DFT results

Q: What does HSE06 give for a Si atom (bonded to 2 O at 1.76 to 1.79 Å, 1 C at 1.81 Å and 1 Si at 2.31 Å; 2.6 Å from the defect's centre; 0.8 Å into the amorphous SiO2 from the interface) at Si on C's site (charge +2; 0.3 Å into the 4H-SiC from the interface) in a stack of SiO2 on 4H-SiC(11-20) (remark: one small model of the interface; includes a wider rearrangement of the stack; atoms move off their sites)?
A: The intrinsic-atomic-orbital (IAO) charge of Si (ground state) is 0.99 e.

Q: What does HSE06 give for an added Si atom (bonded to 4 N at 1.71 to 1.80 Å; 6.8 Å into the amorphous Si3N4 from the interface) at interstitial Si (charge +2; 6.8 Å into the amorphous Si3N4 from the interface) in a stack of SiO2-covered Si3N4 (remark: one small model of the interface; includes a wider rearrangement of the stack; a bond of the stack has broken)?
A: The intrinsic-atomic-orbital (IAO) charge of Si (ground state) is 1.51 e.

Q: What does HSE06 give for a Si atom (bonded to 1 H at 1.67 Å and 4 Si at 2.34 to 2.47 Å; bonded to the added H; 6.5 Å into the Si from the interface) at interstitial H (charge -1; 7.4 Å into the Si from the interface) in a stack of Si4O5N2-covered Si(001) (remark: one small model of the interface)?
A: The intrinsic-atomic-orbital (IAO) charge of Si (ground state) is 0.09 e.

Q: What does HSE06 give for a Si atom (bonded to 3 O at 1.62 to 1.65 Å and 1 Si at 2.43 Å; 1.4 Å from the defect's centre; 4.4 Å into the amorphous SiO2 from the interface) at an O vacancy (charge 0; 3.4 Å into the amorphous SiO2 from the interface) in a stack of SiO2-covered Si(110) (remark: one small model of the interface)?
A: The intrinsic-atomic-orbital (IAO) charge of Si (ground state) is 1.38 e.

Task: estimate the HSE06 result for a Si atom (bonded to 2 Si at 2.33 to 2.34 Å and 1 Ge at 2.38 Å; 0.0 Å from the defect's centre; 0.7 Å into the Si0.5Ge0.5 from the interface) at a Si dangling bond (backed by two Si and one Ge, a model of the Pb1 centre) (charge -1; 0.7 Å into the Si0.5Ge0.5 from the interface) in a stack of SiO2-capped Si0.5Ge0.5(001) pseudomorphically strained to silicon (remark: one small model of the interface; the alloy is an ordered stand-in).
Answer: intrinsic-atomic-orbital (IAO) charge of Si (ground state) -0.36 e

Task: estimate the HSE06 result for a Si atom (bonded to 4 O at 1.56 to 1.76 Å; 3.8 Å from the defect's centre; 0.3 Å into the amorphous Al2O3 from the interface) at an O vacancy with added 2 H (charge +4; 2.4 Å into the amorphous Al2O3 from the interface) in a stack of amorphous Al2O3/amorphous SiO2 heterostructure (remark: one small model of the interface; includes a wider rearrangement of the stack; an unsure alignment; atoms move off their sites; the passivant doesn't stay bonded at the defect).
Answer: intrinsic-atomic-orbital (IAO) charge of Si (ground state) 1.77 e

Task: estimate the HSE06 result for a Si atom (bonded to 2 Si at 2.30 to 2.31 Å and 1 Ge at 2.38 Å; 0.0 Å from the defect's centre; 0.9 Å into the Si0.75Ge0.25 from the interface) at a Si dangling bond (backed by two Si and one Ge, a centre of the Pb family) (charge 0; spin moment 1 μB; 0.9 Å into the Si0.75Ge0.25 from the interface) in a stack of SiO2-capped Si0.75Ge0.25(001) pseudomorphically strained to silicon (remark: one small model of the interface; the alloy is an ordered stand-in).
Answer: intrinsic-atomic-orbital (IAO) charge of Si (ground state) -0.05 e